Mg$_{2}$VCo$_{5}$B$_{2}$ (P4/mbm) by r2SCAN meta-GGA => resistivity times mean free path along worst axis 62.1 ×10⁻¹⁶ Ω m², spin polarisation of current 25 %
Sc$_{5}$HfIn$_{2}$ (Pbam) by r2SCAN meta-GGA => resistivity times mean free path along worst axis 29.3 ×10⁻¹⁶ Ω m², spin polarisation of current -14 %
Bi$_{2}$SbTe (R-3m) by r²SCAN+rVV10 => resistivity times mean free path along worst axis 8.63 ×10⁻¹⁶ Ω m²
Ba$_{3}$ScNb$_{2}$O$_{9}$ (P-3m1) by r2SCAN meta-GGA => resistivity times mean free path along worst axis 27.7 ×10⁻¹⁶ Ω m²
SrAg$_{6}$P$_{2}$ (P4/mmm) by r2SCAN meta-GGA => resistivity times mean free path along worst axis 23.2 ×10⁻¹⁶ Ω m²
YZrCu$_{6}$ (Pmm2) by r2SCAN meta-GGA => resistivity times mean free path along worst axis 18.9 ×10⁻¹⁶ Ω m²
La$_{11}$Pd$_{4}$Zn$_{9}$ (Cmmm) by r2SCAN meta-GGA => resistivity times mean free path along worst axis 47.5 ×10⁻¹⁶ Ω m²
Ca3HfPt4 (P4/mmm) by r2SCAN meta-GGA => resistivity times mean free path along worst axis 24.4 ×10⁻¹⁶ Ω m²